* tungsten mononitride in No. 221, dissolved Co, rich limits set by the pure elements or spontaneous vacancies, ignoring other compounds: PBEsol on r²SCAN geometries (remark: not checked against measurements; this route is in doubt) equilibrium activation energy of diffusion as an interstitial, from its most stable site (W-rich) 5.48 eV, equilibrium activation energy of diffusion as an interstitial, from its most stable site (N-rich) 5.48 eV
* an isolated pair of neutral H and P atoms, lowest electronic state found, classical scattering by the repulsive part of the potential, by centre-of-mass energy: scalar-relativistic ωB97M-V (remark: not checked against measurements) momentum-transfer cross section (at 100 eV) 0.728 Å², momentum-transfer cross section (at 300 eV) 0.268 Å², momentum-transfer cross section (at 1000 eV) 0.0736 Å², momentum-transfer cross section (at 3000 eV) 0.0186 Å²
* a-InGaZnO (In:Ga:Zn = 2:1:3), O atom (bonded to 2 In and 1 Ga; 3.78 Å from the defect) at interstitial H (charge +1; as a hydroxyl; nearest metals Zn at 2.5 Å, In at 2.7 Å, In at 2.7 Å, In at 2.7 Å and Zn at 2.9 Å): HSE06 on r²SCAN geometries (remark: such values missed their lab check; a learned potential made the glass; includes a lasting rearrangement of the glass) quadrupole coupling C_Q of ¹⁷O 4.79 MHz
* a-InGaZnO (In:Ga:Zn = 2:2:1), O atom (bonded to 1 In and 2 Ga at 1.87 to 2.22 Å), defect-free, quenched sample 8: r²SCAN (remark: such values missed their lab check; a learned potential made the glass) quadrupole coupling C_Q of ¹⁷O 6.64 MHz, field-gradient asymmetry η 0.14
* gas-phase dissociative ionization e⁻ + Sb(SiMe3)2 → Sb(SiMe3)⁺ (rearranged) + SiMe3 + 2 e⁻: B2GP-PLYP-D3(BJ)//ωB97X-D3(BJ) (remark: not checked against measurements) thermochemical threshold energy at 0 K 10.19 eV
* diamond (carbon), substitutional Cu atom (Cu<sub>C</sub>), net spin 2 μB at charge +1 and 3 μB at charge 0: HSE (remark: the spin is unsure; such values missed their lab check) emission width at 0 K (electron capture at charge +1) 0.20 eV, emission width at 0 K (hole capture at charge 0) 0.20 eV
* (101) surface of α-cristobalite SiO<sub>2</sub> with 4.9 single Si-OH groups per nm², reaction O-H* + HfCl4 → O-HfCl3* + HCl, 1.63 nm² cell: r²SCAN+rVV10 (remark: this method missed its lab check on barriers; a higher saddle may lie on the way) activation barrier (from the adsorbed state) 0.39 eV, transition-state energy (relative to the separated reactants) -0.80 eV
* Al2O3 on cation-terminated In0.5Ga0.5As(001), Ga atom (bonded to 3 As at 2.37 to 2.42 Å; 3.3 Å from the defect's centre; 3.9 Å into the In0.5Ga0.5As from the interface) at an As vacancy (charge +3; 1.9 Å into the In0.5Ga0.5As from the interface) in a stack: HSE06 ΔSCF (remark: atoms' shifts narrowly missed their lab check; one small model of the interface; the alloy is an ordered stand-in; includes a wider rearrangement of the stack; a bond of the stack has broken) core-level Ga 2p binding-energy shift (relative to the same atom without the defect) 1.02 eV
* clean amorphous HfO<sub>2</sub> surface, etch step *OH + *OH → *O + H2O(g) (H2O forming from OH and a neighbouring OH; once the site has reacted with 2 HBr), 1.19 nm² cell: r²SCAN+rVV10 (remark: not checked against measurements; one patch of a glass that a learned potential made) desorption energy of the gaseous product 1.19 eV
* a-InGaZnO<sub>4</sub> (low density, 5.53 g/cc), O atom (bonded to 2 Ga and 1 Zn; 3.32 Å from the defect) at interstitial H (charge +1; as a hydroxyl; nearest metals Ga at 2.5 Å, In at 2.7 Å, In at 2.7 Å, In at 2.8 Å and Zn at 3.1 Å): r²SCAN (remark: such values missed their lab check; a learned potential made the glass) quadrupole coupling C_Q of ¹⁷O -5.12 MHz, field-gradient asymmetry η 0.78
* amorphous In-Ga-Zn oxide (In:Ga:Zn = 2:1:1), In atom (bonded to 5 O; 3.88 Å from the defect) (the lower in coupling of 2 such) at an O vacancy holding one H (charge +1; as H on metal; the missing O was bonded to 1 In, 1 Ga and 2 Zn; nearest metals In at 1.9 Å, Zn at 2.0 Å, Zn at 2.1 Å, Ga at 2.2 Å and Ga at 3.6 Å): LAK on r²SCAN geometries (remark: such values missed their lab check, which had only other elements; a learned potential made the glass) quadrupole coupling C_Q of ¹¹⁵In -281 MHz
* zinc-blende gallium arsenide, Ga-site Mo (Mo<sub>Ga</sub>), charge +1, 2 unpaired electrons, no free-carrier scattering, 1e20 defects/cm³: HSE06 (partly with r²SCAN force constants) + T-matrix and Boltzmann transport (remark: the same calculation in r2SCAN missed its lab check on dopants that give free carriers; leaves out scattering by the defect's spin or reorientation; from a small supercell, whose images affect the defect strongly) lattice thermal conductivity at 300 K (with only the defect's mass change) 43.1 W/(m K)